Computed values

Compound  Space group  Functional  Mean electron mass [m_e]
monoclinic C₁₈H₁₆Ge  C2/c  r²SCAN+rVV10  14.00
argyrodite Cu₇PS₆  P2₁3  r2SCAN meta-GGA  0.66